Simulation summary

Within LAK on r2SCAN geometries, a Zn atom (bonded to 4 O; 2.54 Å from the defect) at interstitial H (charge -1; as a hydroxyl; nearest metals Zn at 2.4 Å, Zn at 2.4 Å, Zn at 2.5 Å, Zn at 2.6 Å and Zn at 2.6 Å) in amorphous In-Zn oxide (In:Zn = 1:5) (remark: such values missed their lab check; a learned potential made the glass; it may ionize in a larger cell; metals trap two of the electrons, and in HSE06 such forms are almost never as stable as charge +1; includes a lasting rearrangement of the glass) is found to have a C_Q (e²qQ/h) of ⁶⁷Zn of 18.4 MHz.
A Zn atom (bonded to 4 O; 3.59 Å from the defect) at an O vacancy (charge +2; the missing O was bonded to 2 Ga and 1 Zn; nearest metals Ga at 1.8 Å, Zn at 2.5 Å, Ga at 2.6 Å, Ga at 2.7 Å and Ga at 3.4 Å) in a-Ga-Zn-O (cation ratio Ga:Zn = 1:1) was studied in LAK on r2SCAN geometries (remark: such values missed their lab check; a learned potential made the glass; includes a lasting rearrangement of the glass), where its C_Q (e²qQ/h) of ⁶⁷Zn equals 32.0 MHz.
A Zn atom (bonded to 4 O; 3.29 Å from the defect) at an O vacancy holding one H (charge +1; as H on metal; the missing O was bonded to 3 Ga; nearest metals Ga at 1.8 Å, Ga at 1.9 Å, Ga at 2.5 Å, Zn at 3.4 Å and Zn at 3.6 Å) in a-Ga-Zn-O (cation ratio Ga:Zn = 1:2) was studied in HSE06 on r2SCAN geometries (remark: such values missed their lab check; a learned potential made the glass; includes a lasting rearrangement of the glass), where its C_Q (e²qQ/h) of ⁶⁷Zn equals -17.2 MHz.
Within LAK on r2SCAN geometries, a Zn atom (bonded to 4 O at 1.96 to 2.15 Å) in a-Ga-Zn-O (cation ratio Ga:Zn = 1:5) (defect-free, melt-quenched sample 7) (remark: such values missed their lab check; a learned potential made the glass) is found to have a C_Q (e²qQ/h) of ⁶⁷Zn of -15.6 MHz.
Within r2SCAN with semicore states, a Zn atom (bonded to 5 O at 1.94 to 2.44 Å) in a-In-Zn-O (cation ratio In:Zn = 1:3) (defect-free, melt-quenched sample 7) (remark: such values missed their lab check; a learned potential made the glass) is found to have a C_Q (e²qQ/h) of ⁶⁷Zn of 24.2 MHz.
Within r²SCAN, a Zn atom (bonded to 4 O; 3.49 Å from the defect) at interstitial H (charge -1; as H on metal; nearest metals Zn at 1.7 Å, Zn at 1.7 Å, Zn at 2.6 Å, Zn at 2.7 Å and Zn at 2.9 Å) in a-In-Zn-O (cation ratio In:Zn = 1:2) (remark: such values missed their lab check; a learned potential made the glass; usually not the lowest form at this charge; includes a lasting rearrangement of the glass) is found to have a C_Q (e²qQ/h) of ⁶⁷Zn of 21.2 MHz and an asymmetry η_Q of the quadrupole coupling tensor of 0.82.
A Zn atom (bonded to 6 O at 1.91 to 2.27 Å) in amorphous 2:1:3 indium-gallium-zinc oxide (defect-free, melt-quenched sample 3) was studied in r2SCAN with semicore states (remark: such values missed their lab check; a learned potential made the glass), where its C_Q (e²qQ/h) of ⁶⁷Zn equals -25.3 MHz.